DFT results

compound; case; theory; remark; estimated residual outward kinetic energy of F after escape, for a recoil energy of 8.861 eV [eV]
initially bare cubic TaN(100), then modified (N replaced by 3 F: 1.3 per nm²); recoil ejection of F from the surface, outward normal impulse on an outermost fluorine atom bound to 1 surface tantalum atom, 0.77 nm² simulation cell at 0 K; r²SCAN molecular dynamics; not checked against measurements; 2.73